We ran DFT (r2SCAN) on Mg$_5$Pd$_6$P (space group Cmmm, orthorhombic) (remark: metallic, and in good metals electrons carry most of the heat) and found that its bulk-to-shear modulus ratio is 4.23, its longitudinal wave velocity is 4.47 km s⁻¹, its sound velocity v$_T$ (shear mode) is 1.90 km s⁻¹, its average sound speed v$_{avg}$ is 2.14 km s⁻¹, its Debye temperature is 257 K and its minimum lattice thermal conductivity is 0.74 W m⁻¹ K⁻¹.

We ran DFT (r2SCAN) on Zr$_2$Bi (space group C2/m, monoclinic) and found that its N(E$_F$) is 0.46 per eV per atom.

We ran GW (G0W0 from r²SCAN) on alpha-CrF$_4$ and found that its calculated band-gap energy is 3.86 eV.

When Ni$_4$TiS$_4$ (space group I$\bar{4}$2m, tetragonal) is calculated with DFT (r2SCAN), the bulk resistivity times mean free path along the axis where the product is largest is 30.2 ×10⁻¹⁶ Ω m².

When Sr$_2$Rh$_3$PtBi$_4$ (space group P$\bar{4}$m2, tetragonal) is calculated with r²SCAN+rVV10, the atomic volume is 24.1 Å^3/atom.

When Ti$_4$C$_2$AsP (space group P$\bar{6}$m2, hexagonal) is calculated with DFT (r2SCAN) (remark: metallic, and in good metals electrons carry most of the heat), the electron thermal conductivity k$_e$ at 300 K (WF law) is 13 W m⁻¹ K⁻¹, the bulk-to-shear modulus ratio is 1.92, the longitudinal wave velocity is 7.85 km s⁻¹, the sound velocity v$_T$ (shear mode) is 4.35 km s⁻¹, the average sound speed v$_{avg}$ is 4.85 km s⁻¹, the Debye temperature is 615 K and the minimum lattice thermal conductivity is 1.7 W m⁻¹ K⁻¹.

When As$_2$O$_3$ (space group C2, monoclinic) is calculated with r²SCAN+SOC, the VB spin splitting is 0.00 meV, the linear spin-splitting coefficient for holes is 0.05 eV Å, the conduction-band spin splitting is 16 meV and the conduction band spin splitting parameter α$_c$ is 0.14 eV Å.

We ran DFT (r2SCAN) on Li$_2$WO$_4$-IV (space group C2/c, monoclinic) and found that its second-order elastic constant C$_{11}$ is 159 GPa, its second-order elastic constant C$_{12}$ is 44.6 GPa, its second-order elastic constant C$_{13}$ is 19.3 GPa, its second-order elastic constant C$_{22}$ is 142 GPa, its second-order elastic constant C$_{23}$ is 53.1 GPa and its second-order elastic constant C$_{33}$ is 178 GPa.

We ran r²SCAN+U on ZnNi$_2$O$_3$(O$_2$) (space group C2/m, monoclinic) and found that its mean net atomic charge of Zn from Bader analysis is 1.38 e, its mean net atomic charge of Ni from Bader analysis is 1.37 e and its mean net atomic charge of O from Bader analysis is -0.83 e.

When YPt$_{10}$Bi (space group Pmmm, orthorhombic) is calculated with DFT (r2SCAN), the mean net atomic charge of Y from Bader analysis is 1.99 e, the mean net atomic charge of Pt from Bader analysis is -0.31 e and the mean net atomic charge of Bi from Bader analysis is 1.12 e.

When Na4SeS (space group I41/amd) is calculated with r²SCAN+rVV10, the 4p-projected electron count per Se site in the occupied bands is 5.4, the occupied Se 4p band center relative to the valence band maximum is -0.58 eV, the 3p-projected electron count per S site in the occupied bands is 5.4 and the occupied S 3p band center relative to the valence band maximum is -0.73 eV.

We ran DFT (r2SCAN) on Y$_2$HfCu$_4$Ge$_4$ (space group Immm, orthorhombic) and found that its unscreened free-electron (Drude) plasma energy is 3.42 eV, its lowest bare plasma energy over all polarisations is 2.60 eV, its lowest plasmon energy ħω_pl is 16.08 eV, its solar absorptivity of the opaque material is 48 %, its luminous transmittance T$_{lum}$ for a 10 nm thin film is 24 % and its hyperbolic window width is 0.00 eV.